Calculated properties

1. ordered In1.5Ga0.5AsBi [No. 160], keeping the In3GaAs2Sb2 lattice: PBE mean distance to the nearest neighbour 2.681 Å, mean distance from the Bi site to its 4 nearest neighbours 2.795 Å
2. ordered GeS0.25Se0.75 [No. 6], +1% biaxial (001) strain at constant perpendicular cell length: rev-vdW-DF2 mean distance to the nearest neighbour 2.540 Å, shortest distance from Ge to its first shell of neighbours 2.431 Å, longest distance from Ge to its first shell of neighbours 2.611 Å